Compound, Symmetry, Functional, Volume [Å³ per atom]
ZrHfCa2Sb4, P2/m, PET-MAD-S 1.6 (machine-learned potential), 27.9